First-principles data

Within DFT (r2SCAN), a Ga atom (neighbours O at 1.86, 1.89 and 1.91 Å; H at 1.63 Å; nearest metal Zn at 2.69 Å; 1.63 Å from the defect) at an O vacancy holding one H (charge -1; as H on metal; the missing O was bonded to 1 In, 1 Ga and 1 Zn; nearest metals In at 1.5 Å, Ga at 1.7 Å, Zn at 1.9 Å, Zn at 3.4 Å and Zn at 3.4 Å) in low-density amorphous structure of InGaZnO₄ at 5.24 grams per cubic centimetre (remark: such values missed their lab check; a learned potential made the glass; metals trap two of the electrons, and in HSE06 such forms are almost never as stable as charge +1) is found to have a ⁷¹Ga QCC (C_Q) of 31.0 MHz and an EFG tensor asymmetry of 0.32.